We ran MS1 on MgLa2InN (P4/mmm) and found that its density of states within about 0.4 eV of the Fermi energy is 0.388 states/eV per atom.
When Ge3SiC (Cm) is calculated with optB88-vdW, the density of states within about 0.4 eV of the Fermi energy is 0.051 states/eV per atom.
We ran DFT (PBEsol) on neutral V(Te) in Zr2N2Te (P-3m1) (30-atom cell) and found that its density of states within about 0.4 eV of the Fermi energy is 0.207 states/eV per atom.
We ran GFN1-xTB (tight binding) on neutral Se(W) (next to 4 S and 2 Se) in W3NbS2Se6 (Imm2) (24-atom cell) and found that its density of states within about 0.4 eV of the Fermi energy is 0.339 states/eV per atom.